{"compound": "amorphous InGaZnO4 (cooled at 3 K/ps)", "system": "O atom (bonded to 3 In and 1 Ga; 3.82 Å from the defect) at interstitial H (charge +1; as a hydroxyl; nearest metals Zn at 2.5 Å, Zn at 2.6 Å, In at 2.7 Å, Zn at 2.9 Å and Zn at 3.0 Å)", "method": "HSE06 on r2SCAN geometries", "remark": "such values missed their lab check; a learned potential made the glass; the sign means little, as η is near 1", "¹⁷O C_Q [MHz]": -2.35}